Simulation summary

r2SCAN+rVV10 gives a surface Hf atom (bonded to 6 O, and to F of the adsorbate; 1.2 Å below the adsorbate-free surface's top heavy atom) beside intact adsorbed BF3 on hydroxyl-covered monoclinic HfO$_{2}$(001) with a bridging OH density of 7.6 × 10¹⁴ cm⁻² (coverage 0.95 × 10¹⁴ cm⁻²) a shortest Hf–O bond length of 2.05 Å, a Hf-O bond length (max) of 2.21 Å and a Hf–F(ads) bond length of 2.23 Å.